1. AsHg2I2 (P-1, no. 2): LDA cell volume per atom 27.9 A^3/atom
2. EuAgSn3 intermetallic (I4mm, no. 107): r2SCAN cell volume per atom 27.6 A^3/atom
3. high-temperature tetragonal NbO5P: HSE06 (remark: without LO-TO splitting) maximum zone-center phonon frequency (no LO-TO splitting) 1193 cm^-1
4. CaMgZn2Al intermetallic (I-4m2, no. 119), +1.5% biaxial (001) strain at constant perpendicular cell length: PET-OMat-S (machine-learned potential) (remark: without LO-TO splitting) maximum zone-center phonon frequency (no LO-TO splitting) 250 cm^-1